compound & case & method & remark & result \\
\hline
Mo(CH2CHCH2)(CO)2* → Mo(CO)2* + CH2CHCH2* on Mo(110) & - & r2SCAN+rVV10//rev-vdW-DF2 & this method puts whole depositions too far uphill & reaction energy with each species adsorbed separately -0.18 eV \\
bare tungsten(110) & reaction [CH3S]* + Mo(CO)6 → [CH3S]Mo(CO)5* + CO at a full inhibitor layer of methanethiol (bound by MeSH → CH3S* + ½ H2; 8.1 per nm²), 1.48 nm² of surface per supercell & r2SCAN+rVV10 & not checked against measurements; a product has no bond to the surface, and might desorb & adsorbed-product state energy with respect to the isolated reactants 1.21 eV; ΔE, separated reactants → separated products 1.41 eV \\
porous OSG (SiCOH) with CH3/Si = 2/3 (Si$_{27}$C$_{18}$O$_{45}$H$_{54}$ cell) & reaction Si-CH3 + H2 → Si-H + CH4 of one molecule with one Si-CH3 bond, 1.84 Å bond selected for a low-energy activated complex, first shell of 3 O and 1 C for the attacked Si, 3 H and 1 Si for the leaving C, Si–C–neighbor angles 109°, 111°, 112° & r2SCAN on r2SCAN+rVV10 geometries & the same calculation in r2SCAN+rVV10 missed its lab check on reaction energies; the glass is a bond-switching model & ΔE$_{r}$ (free gas + empty glass → reacted glass + free gaseous byproduct, < 0 if favorable) -0.16 eV \\
hydroxylated α-Al$_{2}$O$_{3}$ substrate, (0001) face, bridging OH site density 15.3 nm⁻² & reaction O-H* + O-ZnEt* → (O)2Zn* + C2H6 (later ligand exchange; following O-H* + ZnEt2 → O-ZnEt* + C2H6; the grafted Zn is bonded to one O and two OH of the surface), slab model with a 1.37 nm² lateral cell & r2SCAN+rVV10 & not checked against measurements & E$_{rxn}$ to fully separated products 0.38 eV; reaction energy, final state = products on the surface before desorption 0.10 eV; desorption energy of the gaseous product 0.28 eV \\
Me-amd ligand loss from AlH$_{2}$(Me-amd)* to give AlH$_{2}$* and Me-amd* on the (0001) surface of ruthenium & Me-amd: N,N'-dimethylacetamidinate & RPBE//rev-vdW-DF2 & this method puts whole depositions too far uphill & reaction energy with each species adsorbed separately 1.22 eV \\
hydroxylated m-ZrO$_{2}$($\bar{1}$11) surface (4.5 bridging OH/nm²) & reaction O-[C6H11]* + Ru(EtCp)2 → O-Ru(EtCp)* + [C6H11]EtCp (Ru(EtCp)2 = bis(ethylcyclopentadienyl)ruthenium) at a full inhibitor layer of 3-hexyne (bound by hexyne + H* → C6H11*; 3.0 per nm²), less one molecule per cell,, 1.33 nm² of surface per supercell & HSE06-D3(BJ)//r2SCAN+rVV10 & not checked against measurements; other bonds change too; the reference layer relaxed to a lower form & adsorbed-product state energy with respect to the isolated reactants 1.95 eV \\
the reaction dmap* → CH3N(CH3)CH2C(CH3)O* + H* on Al/Ni-terminated NiAl(110) & dmap: 1-dimethylamino-2-propoxide & r2SCAN+rVV10//rev-vdW-DF2 & not checked against measurements & reaction energy with each species adsorbed separately 0.49 eV \\
cyclo[CCCHCHCCHCHCH]_ad → CCHCHCHCCHCHC_ad on the (111) surface of Rh & - & RPBE//rev-vdW-DF2 & not checked against measurements & reaction energy with each species adsorbed separately -0.53 eV \\
bare Cu(111) & reaction SiH3(NiPr2) → C6H16NSi* + H* (by C-H scission; SiH3(NiPr2) = (diisopropylamino)silane), 0.88 nm² cell & optB88-vdW//r2SCAN+rVV10 & not checked against measurements & adsorbed-product state energy with respect to the isolated reactants 0.24 eV \\
the reaction CH2CN* → CH2* + CN* on Ni/Si-terminated NiSi(111) & - & RPBE//rev-vdW-DF2 & not checked against measurements & reaction energy with each species adsorbed separately 0.12 eV \\
AlN(0001) surface terminated by NH$_{2}$ on three quarters of the top Al and by NH$_{3}$ on the remaining quarter & reaction N-H* + Ru(EtCp)(NC4H4) → N-Ru(NC4H4)* + EtCpH (Ru(EtCp)(NC4H4) = (ethylcyclopentadienyl)(pyrrolyl)ruthenium), 1.00 nm² of surface per supercell & r2SCAN+rVV10 & not checked against measurements; a structure isn't fully relaxed; the polar slab has an unscreened field & ΔE, separated reactants → separated products 2.39 eV; desorption energy of the gaseous by-product 2.61 eV \\
Si$_{3}$H$_{8}$* → SiH$_{3}$SiHSiH$_{3}$* + H* on Si-terminated C54-TiSi$_{2}$(111) with 10.3 Cl/nm² preadsorbed & slab area 1.36 × 10⁻¹⁴ cm² per cell & rev-vdW-DF2 & not checked against measurements; the surface itself rearranges; the layer rearranges into a lower form than its reference; an adsorbed state may be short-lived; it may split as it lands; the layer rearranges into a higher form than its reference, and a lower one may exist; the layer has a lower arrangement that the search missed; may include a further rebuilding of the surface & reaction energy with each species adsorbed separately 0.18 eV \\
Mo(NH$_{2}$)Br* → Mo(HBr)(NH)* on the Mo/N-terminated β-Mo$_{2}$N(001) surface & - & optB88-vdW//rev-vdW-DF2 & this method puts whole depositions too far uphill; the program warned about an electronic state & reaction energy with each species adsorbed separately 2.62 eV \\
amorphous Si3N4 with 4.3 NH2 and 4.3 NH per nm², carrying the product of Mo(PhEt)2 → Mo(PhEt)* + PhEt & reaction Mo(PhEt)* + H2 → Mo(H2)* + PhEt (with further changes of bonds, with the co-reactant's H-H bond parted), 1.16 nm² of surface per supercell & r2SCAN+rVV10 & not checked against measurements; its edge-sharing tetrahedra may be unusually reactive; one patch of a glass that a learned potential made; other bonds change too; the precursor's own reaction is doubtful; the slab has a lower form & adsorbed-product state energy with respect to the isolated reactants 0.29 eV; ΔE, separated reactants → separated products 0.91 eV; desorption energy of the gaseous by-product 0.62 eV \\
the reaction CH2NH2* → CH2NH* + H* on Co/Si-terminated CoSi2(110) & - & rev-vdW-DF2 & not checked against measurements & reaction energy with each species adsorbed separately 0.03 eV \\
a-SiO$_{2}$ with an OH site density of 4.1 sites/nm² & reaction O-H* + AlMe2(OiPr) → O-AlMe(OiPr)* + CH4 (AlMe2(OiPr) = isopropoxodimethylaluminium) at a full inhibitor layer of (dimethylamino)trimethylsilane (bound by SiMe3(NMe2) + H* → SiC3H9* + C2H7N; 2.8 per nm²), less one molecule per cell,, 1.45 nm² of surface per supercell & rev-vdW-DF2//r2SCAN+rVV10 & not checked against measurements; one patch of a glass that a learned potential made; the slab has a lower form & adsorbed-product state energy with respect to the isolated reactants -1.89 eV \\